Simulation summary

* AlTlBi2 in I-42d: r2SCAN meta-GGA lowest optical phonon at the zone centre (negative if imaginary) 16.56 cm⁻¹
* Au3ZnGa2 in P4/mmm: HSE12s volume 17 Å³ per atom